First-principles data

one H2O molecule on free-standing monolayer h-BN with a triangular nine-atom hole (six B and three N) whose 9 rim atoms each carry one H, at the transition state for passing through by HSE06-D3(BJ) on r2SCAN+rVV10 geometries (remark: the top lies outside the opening, and another way may avoid it) -> calculated gap between the filled and empty levels at Γ (in a periodic sheet of 96 atoms) 4.98 eV
one Ne atom on free-standing pristine monolayer 1H-WSe2, in its well within the opening by HSE06-D3(BJ) on r2SCAN+rVV10 geometries -> calculated gap between the filled and empty levels at Γ (in a periodic sheet of 81 atoms) 1.20 eV
single Cl2 molecule interacting with a perfect freestanding hexagonal SiO2 bilayer, in its physisorption well by HSE06-D3(BJ) on r2SCAN+rVV10 geometries -> calculated gap between the filled and empty levels at Γ (in a periodic sheet of 84 atoms) 4.87 eV
one O atom on ML h-BN (freestanding, no defects), at the transition state for passing through by HSE06-D3(BJ) on r2SCAN+rVV10 geometries (remark: bonds of the sheet break open) -> calculated gap between the filled and empty levels at Γ (in a periodic sheet of 72 atoms) 5.38 eV
single Se atom on free-standing single-layer 1H-WS2 with a monovacancy in the upper S plane, where it lands from above by r2SCAN+rVV10 -> calculated gap between the filled and empty levels at Γ (in a periodic sheet of 80 atoms) 1.96 eV
one S atom on ML h-BN (freestanding, no defects), at the transition state for passing through by r2SCAN+rVV10 (remark: bonds of the sheet break open) -> calculated gap between the filled and empty levels at Γ (in a periodic sheet of 72 atoms) 2.39 eV
free-standing pristine monolayer 1H-MoSe2, in a periodic sheet of 81 atoms by r2SCAN+rVV10 -> calculated gap between the filled and empty levels at Γ 1.56 eV
one H2O molecule on free-standing monolayer 1H-WSe2 with two Se vacancies, one in each face and as close as they can be, in its physisorption well by HSE06-D3(BJ) on r2SCAN+rVV10 geometries (remark: the molecule can also react with the sheet) -> calculated gap between the filled and empty levels at Γ (in a periodic sheet of 79 atoms) 1.66 eV
one N2 molecule on free-standing monolayer 1H-MoS2 with one Mo vacancy, in its physisorption well by r2SCAN+rVV10 -> calculated gap between the filled and empty levels at Γ (in a periodic sheet of 80 atoms) 0.49 eV
one Ne atom on free-standing monolayer 1H-MoS2 with one Mo vacancy, in its physisorption well by HSE06-D3(BJ) on r2SCAN+rVV10 geometries -> calculated gap between the filled and empty levels at Γ (in a periodic sheet of 80 atoms) 0.90 eV
one Ne atom on free-standing pristine monolayer 1T-HfS2, in its physisorption well by HSE06-D3(BJ) on r2SCAN+rVV10 geometries -> calculated gap between the filled and empty levels at Γ (in a periodic sheet of 48 atoms) 2.14 eV
one Ar atom on ML h-BN (freestanding, no defects), in its physisorption well by HSE06-D3(BJ) on r2SCAN+rVV10 geometries -> calculated gap between the filled and empty levels at Γ (in a periodic sheet of 72 atoms) 5.63 eV
single Ar atom on free-standing single-layer 1H-WS2 with a monovacancy in the upper S plane, in its physisorption well on the upper side by HSE06-D3(BJ) on r2SCAN+rVV10 geometries -> calculated gap between the filled and empty levels at Γ (in a periodic sheet of 80 atoms) 1.93 eV
single Ne atom on free-standing single-layer 1H-WS2 with a monovacancy in the upper S plane, at the transition state for passing through by r2SCAN+rVV10 -> calculated gap between the filled and empty levels at Γ (in a periodic sheet of 80 atoms) 0.36 eV
one Ne atom on free-standing pristine monolayer 1T-PtSe2, in its physisorption well by HSE06-D3(BJ) on r2SCAN+rVV10 geometries -> calculated gap between the filled and empty levels at Γ (in a periodic sheet of 48 atoms) 1.93 eV
one He atom on free-standing monolayer h-BN with a six-atom hole (one ring) whose 6 rim atoms each carry one H, at the transition state for passing through by HSE06-D3(BJ) on r2SCAN+rVV10 geometries -> calculated gap between the filled and empty levels at Γ (in a periodic sheet of 72 atoms) 5.64 eV
one argon atom on defect-free free-standing hexagonal bilayer SiO2, at the transition state for passing through by HSE06-D3(BJ) on r2SCAN+rVV10 geometries -> calculated gap between the filled and empty levels at Γ (in a periodic sheet of 84 atoms) 7.39 eV
one HF molecule on free-standing monolayer 1H-WS2 with two S vacancies, one in each face and as close as they can be, in its physisorption well by HSE06-D3(BJ) on r2SCAN+rVV10 geometries (remark: the molecule can also react with the sheet) -> calculated gap between the filled and empty levels at Γ (in a periodic sheet of 79 atoms) 1.79 eV
one helium atom on defect-free free-standing hexagonal bilayer SiO2, at the transition state for passing through by HSE06-D3(BJ) on r2SCAN+rVV10 geometries -> calculated gap between the filled and empty levels at Γ (in a periodic sheet of 84 atoms) 7.37 eV
single Cl atom on freestanding 1L h-BN with one V_B defect, at the transition state for passing through by HSE06-D3(BJ) on r2SCAN+rVV10 geometries -> calculated gap between the filled and empty levels at Γ (in a periodic sheet of 71 atoms) 2.58 eV
one Kr atom on free-standing monolayer h-BN with a six-atom hole (one ring) whose 6 rim atoms each carry one H, at the transition state for passing through by r2SCAN+rVV10 -> calculated gap between the filled and empty levels at Γ (in a periodic sheet of 72 atoms) 4.92 eV
one P atom on free-standing monolayer h-BN with a single N vacancy, the relaxed defect's two sides differ, and one is called the upper, where it lands from below by HSE06-D3(BJ) on r2SCAN+rVV10 geometries -> calculated gap between the filled and empty levels at Γ (in a periodic sheet of 71 atoms) 5.34 eV
one Xe atom on free-standing monolayer h-BN with a ten-atom hole (two fused rings) whose 8 rim atoms each carry one H, the relaxed defect's two sides differ, and one is called the upper, in its physisorption well on the way out below by HSE06-D3(BJ) on r2SCAN+rVV10 geometries -> calculated gap between the filled and empty levels at Γ (in a periodic sheet of 94 atoms) 5.63 eV
one xenon atom on defect-free free-standing hexagonal bilayer SiO2, in its well within the opening by r2SCAN+rVV10 -> calculated gap between the filled and empty levels at Γ (in a periodic sheet of 84 atoms) 6.21 eV